Simulation summary

amorphous GeS2, reaction S-S + H2 → S-H + H-S of one molecule with one S-S bond, at one 2.06 Å bond picked for a low transition state, for a low product and as typical, with the attacked S bonded to 1 S and 1 Ge, and the leaving S to 1 S and 1 Ge at an angle of 101° to the bond, in the product by r²SCAN+rVV10 (remark: a learned potential made the glass) -> Bader charge of the attacked S -0.33 e, Bader charge of the leaving S -0.31 e, Bader charge of the molecule's attacking H 0.01 e, Bader charge of the transferred H 0.00 e